Computed values

NiPt3Fe8 [Pmmm], neutral platinum vacancy (V_{Pt}) (next to 10 Fe and 2 Ni), 48-atom cell, from the pure elements; r2SCAN+rVV10 (remark: doubtful: it includes the strain energy of another functional's geometry); formation energy 3.2 eV
Sc2Zn2O5 [P-3m1], neutral O vacancy (next to 3 Sc and 3 Zn), 36-atom cell, from the pure elements; LDA (remark: doubtful: it includes the strain energy of another functional's geometry); formation energy 5.3 eV
ReMo3S6Te2 [Pmm2], neutral tellurium on the sulfur site (Te_{S}) (site 3 of 3), 24-atom cell, from the pure elements; r2SCAN (remark: doubtful: it includes the strain energy of another functional's geometry); formation energy 1.2 eV
SnGe12Si [R3m], neutral Sn-on-Ge antisite (site 1 of 12), 42-atom cell, from the pure elements; PBEsol (remark: doubtful: it relaxed to a cell whose proportions differ from the given one's by over 8%); formation energy 0.5 eV
Cd6SSe2Te3 [P-4m2], neutral Se vacancy, 24-atom cell, from the pure elements; PBEsol; formation energy 2.4 eV
Ta2V3Co [R-3m], neutral N interstitial, 24-atom cell, from the pure elements; r2SCAN; formation energy -0.8 eV
ordered In0.8Al0.2N [Cm], neutral indium vacancy (V_{In}) (site 2 of 4), 30-atom cell, from the pure elements; MACE-MPA-0 (machine-learned potential); formation energy 5.0 eV
LaLi3At6 [C2], neutral lithium vacancy (V_{Li}) (site 3 of 3), 30-atom cell, from the pure elements; PBEsol; formation energy 2.7 eV
Y8CN3 [R-3m], neutral C vacancy, 48-atom cell, from the pure elements; optB88-vdW (remark: doubtful: it includes the strain energy of another functional's geometry); formation energy 2.3 eV
AgPt7 [Fm-3m], neutral platinum vacancy (V_{Pt}) (next to 2 Ag and 10 Pt), 32-atom cell, Ag-rich; r2SCAN; formation energy 1.1 eV
Mo3W2Ta2P7 [P3m1], neutral tantalum interstitial (Ta_{i}), 56-atom cell, from the pure elements; PET-OMat-S (machine-learned potential); formation energy 6.5 eV
LaPd6In [P4/mmm], neutral Pd vacancy (next to 4 La and 8 Pd), 32-atom cell, from the pure elements; PET-OMat-S (machine-learned potential); formation energy 1.1 eV
TlSbSe2 [P1], neutral selenium vacancy (V_{Se}) (site 3 of 4), 32-atom cell, from the pure elements; PET-MAD-S 1.6 (machine-learned potential); formation energy 1.5 eV
Ca5SbP2 [I4/mcm], neutral Ca interstitial, 32-atom cell, from the pure elements; PBEsol; formation energy 2.5 eV
FeBaO6I [P312], neutral iodine interstitial (I_{i}), 27-atom cell, from the pure elements; r2SCAN (remark: not the ground state); formation energy 3.2 eV
Pb4CaS5 [I4/m], neutral sulfur vacancy (V_{S}) (next to 1 Ca and 5 Pb), 30-atom cell, from the pure elements; LDA; formation energy 2.7 eV
ordered Mg0.4Cd0.4Hg0.2Te [C2], neutral tellurium vacancy (V_{Te}) (next to 1 Cd, 1 Hg and 2 Mg), 30-atom cell, from the pure elements; PBEsol; formation energy 2.1 eV
Sr6AgIn [C2/m], neutral In-on-Sr antisite (13-fold site), 32-atom cell, from the pure elements; PBEsol; formation energy 0.3 eV
SnAu5Y6 [Cmmm], neutral yttrium vacancy (V_{Y}) (next to 7 Au, 1 Sn and 6 Y), 36-atom cell, from the pure elements; rev-vdW-DF2 (remark: doubtful: it includes the strain energy of another functional's geometry); formation energy 1.7 eV
Al3Pt12Nb [P4/mmm], neutral aluminum vacancy (V_{Al}) (site 2 of 2), 32-atom cell, from the pure elements; r2SCAN; formation energy 3.4 eV
CuRh3Ca2Sb4 [P-4m2], neutral interstitial hydrogen atom (H_{i}), 30-atom cell, from the pure elements; r2SCAN; formation energy 0.2 eV
ordered PbCdS0.5Se1.5 [P1], neutral interstitial oxygen atom (O_{i}), 32-atom cell, from the pure elements; mBEEF (remark: doubtful: it includes the strain energy of another functional's geometry); formation energy -0.4 eV
Ru2ScGe2 [I4/mmm], neutral ruthenium on the scandium site (Ru_{Sc}), 25-atom cell, from the pure elements; PET-OMat-S (machine-learned potential); formation energy 4.0 eV
Rh2CuAl [P4/mmm], neutral Cu-on-Rh antisite, 32-atom cell, from the pure elements; BEEF-vdW (remark: doubtful: it includes the strain energy of another functional's geometry); formation energy 0.4 eV